DFT results

When Fd-3m Bi2Ir2O7(111) on P-3m1 La2O2Se(0001) is calculated with r2SCAN+rVV10, the shortest distance across is 2.17 Å and the interface dipole is 1.71 eV.